revPBE+D3 run on Ga2SeS (space group P3m1), sheet, 2 layers (remark: doubtful) finished: CBM depth below vacuum = 3.88 eV
r²SCAN+D3(BJ) run on zinc-blende BP (space group F-43m), (110) surface, 16.0 Å film finished: CBM depth below vacuum = 5.06 eV
DFT-PBEsol run on GaTaC2(11-20) surface (space group R3m), 3.4 Å film finished: CBM depth below vacuum = 3.42 eV
PBE+D3(BJ) run on antimony triselenide (space group Pnma), atomically thin sheet, 2 layers finished: CBM depth below vacuum = 4.23 eV [lab value: Sb2Se3 (Pnma): electron affinity 4.15 eV]